Simulation summary

Ta2Au (010) [Fmmm, #69], 10.6 Å film / r²SCAN+D3(BJ)-ATM+SOC / vacuum work function 4.5 eV
Ba3MnGe2O8 [P-3m1], neutral Ba vacancy (23-fold site), 28-atom cell, from the pure elements / PBEsol (remark: doubtful: the cell's symmetry or starting geometry may have kept it from a lower structure) / E_f 6.0 eV
MgLaSi2 [I4_1/amd, #141] / r2SCAN / lattice parameter along the a axis 4.332 Å / unit-cell parameter c 36.94 Å / mass per unit volume 4.204 g cm⁻³ / nearest-neighbor distance averaged over all atoms 2.651 Å / closest atom–atom distance 2.324 Å
Mg3YZn3 [P6_3/m, #176] / HSE06 / density of electronic states g(E) within roughly 0.4 eV on either side of the Fermi level 0.306 states/eV per atom
Ti2Sn [Pnma], (001) surface, 8.6 Å film / PBEsol / vacuum work function 3.5 eV
Rh4Sn5 [Fmmm, #69], neutral Rh-site vacancy (site 3 of 3), 36-atom cell / BEEF-vdW / density of electronic states g(E) within roughly 0.4 eV on either side of the Fermi level 0.444 states/eV per atom
V4CrMo4 [C2/m, #12] / SevenNet-l3i5 (machine-learned potential) / cell volume per atom 14 Å3/atom
elpasolite-type K2LiFeF6 [Fm-3m], Br substituting for F, 1 in 24 / r2SCAN / substitution energy E_sub 3.7 eV